Computed values

At the r²SCAN level, Li3Al(BO3)2 (P-1) shows a shear modulus of 43 GPa and an elastic modulus of 108 GPa.
According to r²SCAN, 2H-AgAlO2 has a shear modulus of 64 GPa and an elastic modulus of 171 GPa.
At the r2SCAN+rVV10 level, LaPd2In (P6_3/mmc) shows a shear modulus of 33 GPa and an elastic modulus of 88 GPa.
At the r²SCAN level, MnPt2Se6 (P-31m) shows a shear modulus of 16 GPa and an elastic modulus of 40 GPa.